{"compound": "ZrMoS4", "space_group": "Pmmn", "system": "+1.2% uniaxial strain along [100]", "method": "GFN1-xTB (tight binding)", "remark": "doubtful: it relaxed to a cell whose proportions differ from the given one's by over 8%", "energy relative to the unstrained cell [meV/atom]": 0.956, "uniaxial stress, positive in tension [GPa]": 1.051}
{"compound": "MnCu2SiSe4", "space_group": "I-42m", "system": "(001) in-plane biaxial strain of +0.8%", "method": "DFT (PBEsol)", "largest spin moment on one atom [μB]": 4.183, "energy relative to the unstrained cell [meV/atom]": 0.664, "mean in-plane stress, positive in tension [GPa]": 0.631}
{"compound": "GaCdCaSr", "space_group": "F-43m", "method": "HSEsol", "volume [Å³ per atom]": 28}
{"compound": "WTiSeTe3", "space_group": "P3m1", "method": "r2SCAN+rVV10", "density of states within about 0.2 eV of the Fermi level [states/eV per atom]": 0.226}
{"compound": "ordered ScTe0.5S0.5", "space_group": "P63/mmc", "system": "keeping the Y2TeS lattice", "method": "HSE06 hybrid DFT", "density of states within about 0.2 eV of the Fermi level [states/eV per atom]": 0.306}
{"compound": "IrSbP", "space_group": "P21/c", "method": "DFT (PBEsol)", "energy of formation [eV per atom]": -0.6}
{"compound": "Ta2NbN3", "space_group": "P-62c", "method": "HISS+SOC", "calculated band gap [eV]": 0.0}
{"compound": "ZrPd2Mg", "space_group": "P63/mmc", "method": "HSE06 hybrid DFT", "density of states within about 0.2 eV of the Fermi level [states/eV per atom]": 0.529}